[r2SCAN] Cu2Gd2As3O (012) surface (space group P2_1/m): work function = 4.64 eV
[Boltzmann equation in r2SCAN] Ga3YN4 (space group Cm): share of the lattice thermal conductivity that is tunnelling between modes in r2SCAN at 300 K = 0.51 %, ratio of the best direction's lattice thermal conductivity to the worst's at 300 K by the Boltzmann equation in r2SCAN = 2.17, lattice thermal conductivity in its worst direction at 300 K by the Boltzmann equation in r2SCAN = 16.24 W/(m K), mean width of the phonons, as a share of their frequency, in r2SCAN at 300 K = 0.7 %, mean lattice thermal conductivity at 300 K by the Boltzmann equation in r2SCAN = 24.16 W/(m K)
[r2SCAN] YHf2N3 (space group P-3m1), (10-13) surface: surface energy = 1.78 J/m²
[r2SCAN+rVV10] Sr4SbI5 (space group C2/m): formation energy = -1.81 eV per atom
[HSE06] TaCu3TeS3 (space group R3m): theoretical least direct gap = 3.00 eV, theoretical band gap with spin-orbit coupling = 2.29 eV
[r2SCAN+rVV10] Sr2ScNbO6 (space group P21/c), (11-1) surface: surface energy = 1.45 J/m²
[r2SCAN] SnRhTh (11-21) surface (space group P-62m): surface energy = 1.20 J/m²
[strained cells' levels (r2SCAN, without spin-orbit coupling)] CdCuAgSiTe4 (space group I-4), temperature: 600, bands: hse06, carriers: electrons, doping: 19: electrons' deformation potential = 5.9 eV